Computed values

* LaSc2RhZn2 intermetallic in I4mm, #107: DFT (r2SCAN) (remark: doubtful: the cell and its end members may not have kept one structure) energy of mixing from Sc3RhZn2 and La3RhZn2 in the P4/mmm structure 63.88 meV/atom